{"compound": "NbSiC₂", "space_group": "P3m1, no. 156", "system": "(0001) plane strained biaxially by +1.6%", "method": "PET-OMat-S (machine-learned potential)", "energy relative to the unstrained cell [meV/atom]": 6.608, "mean in-plane stress, positive in tension [GPa]": 5.086}
{"compound": "ZrSi₂O₆", "space_group": "C222, no. 21", "method": "PET-OMat-S+D3(BJ) (machine-learned potential)", "volume [Å³ per atom]": 17.2}
{"compound": "MgZn2Se3", "space_group": "Pmm2", "method": "SevenNet-0 (machine-learned potential)", "lowest optical phonon at the zone centre (negative if imaginary) [cm⁻¹]": 41.16}
{"compound": "tetragonal MoSi₂", "method": "PBEsol", "bulk modulus [GPa]": 220, "experiment": "bulk modulus 210 GPa"}
{"compound": "layered LiNiO₂", "space_group": "R3̄m, no. 166", "method": "revPBE", "mean Fermi velocity [10⁵ m/s]": 1.575, "spin polarisation near the Fermi level [%]": 100, "largest spin moment on one atom [μB]": 0.800}
{"compound": "ordered NiGe₀.₅Si₀.₅", "space_group": "P2₁/m, no. 11", "system": "+2% [010] uniaxial strain", "method": "PBE", "volume [Å³ per atom]": 13.0}
{"compound": "RbYOTe", "space_group": "Pmm2, no. 25", "system": "(001) plane strained biaxially by -1.5%", "method": "PBE", "volume [Å³ per atom]": 34.3}
{"compound": "Mg₂AuCu₃", "space_group": "R3̄m, no. 166", "method": "EAM (force field)", "volume [Å³ per atom]": 16.1}